compound; functional; remark; bond dissociation energy (BDE) at 0 K [eV]
Ru(OAc)2 → Ru(OAc) + OAc (gas phase); B2GP-PLYP-D3(BJ)//ωB97X-D3(BJ); not checked against measurements; 4.49
vapor-phase elimination of atomic Br from CBrI3 to give CI3; PBE0-D3(BJ)//ωB97X-D3(BJ); not checked against measurements; 2.09
the gas-phase dissociation LaH → La + H; ωB97M-V//ωB97X-D3(BJ); "not checked against measurements; includes a large, rough spin-orbit shift; spin-contaminated; an atom's spin-orbit lowering may be too small"; 2.69
GeCl2(NH2)2 → GeCl2(NH2) + NH2 (gas phase); ωB97M-V//ωB97X-D3(BJ); not checked against measurements; 3.61
the gas-phase dissociation SiHFI → SiFI + H; B2GP-PLYP-D3(BJ)//ωB97X-D3(BJ); not checked against measurements; 1.94
gas-phase dissociation W(NtBu)2(NMe2)2 → W(NtBu)2(NMe2) + NMe2; r²SCAN-D4//ωB97X-D3(BJ); not checked against measurements; 3.52
gas-phase dissociation Ni(CO)2(PMe3) → Ni(CO)2 + PMe3; PBE0-D3(BJ)//ωB97X-D3(BJ); not checked against measurements; 1.61
gas-phase dissociation SnH2(OMe2) → SnH2 + Me2O; ωB97M-V//ωB97X-D3(BJ); not checked against measurements; 0.64